Calculated properties

1. Ag$_{4}$Sc$_{5}$Zn in P4/mmm, tetragonal, (110)-oriented surface, t$_{film}$ = 9.5 Å: HSE calculated E$_{g}$ 0.00 eV
2. CoY$_{2}$Zn in P4/mmm, tetragonal: HSEsol calculated E$_{g}$ 0.00 eV
3. Rb$_{2}$Se$_{5}$ in C2/m, monoclinic, (010)-oriented surface, t$_{film}$ = 17.0 Å: HSE calculated E$_{g}$ 1.58 eV
4. ordered Hf$_{0.5}$Zr$_{1.5}$S$_{3}$ in C2/m, monoclinic: r²SCAN calculated E$_{g}$ 0.00 eV
5. Au$_{3}$Mn, film with its surfaces parallel to the (0001) planes, t ≈ 9 Å, outermost Au atoms replaced with Cu: HSE calculated E$_{g}$ 0.00 eV
6. ordered In$_{0.2}$Ga$_{0.8}$Sb in Imm2, orthorhombic, (010)-oriented surface, t$_{film}$ = 10.9 Å: HSE calculated E$_{g}$ 1.04 eV
7. Sc2ZrPd in P4/mmm, (110) surface, 11.6 Å film: HISS calculated E$_{g}$ 0.00 eV
8. CoMnRhTi in F$\bar{4}$3m, cubic: WC calculated E$_{g}$ 0.00 eV
9. ordered HgS$_{0.5}$Se$_{0.5}$ in I$\bar{4}$2d, tetragonal, (110)-oriented surface, t$_{film}$ = 6.4 Å: HISS calculated E$_{g}$ 1.84 eV
10. BaMn3As3 in P63/m: GGA-PBEsol calculated E$_{g}$ 0.00 eV
11. InO$_{8}$ScW$_{2}$ in P$\bar{3}$m1, trigonal: HSE calculated E$_{g}$ 4.75 eV
12. Cu$_{2}$Mg$_{4}$Ni in R$\bar{3}$m, rhombohedral: HSE calculated E$_{g}$ 0.00 eV
13. RaSnF6 in R-3, (11-20) surface, 3.8 Å film: GGA-PBEsol calculated E$_{g}$ 5.57 eV
14. AsAuTe, film with its surfaces parallel to the (010) planes, ca. 8 Å thick, in the ordered crystal's own setting, outermost As sites occupied by Bi: LDA calculated E$_{g}$ 0.00 eV
15. Pt$_{2}$S$_{3}$Se$_{3}$V in Cm, monoclinic, 2D sheet, 2L: TASK calculated E$_{g}$ 0.32 eV
16. Br$_{4}$K$_{2}$Sn in C2/m, monoclinic, (100)-oriented surface, t$_{film}$ = 6.2 Å: GW (G₀W₀@r²SCAN) calculated E$_{g}$ 5.13 eV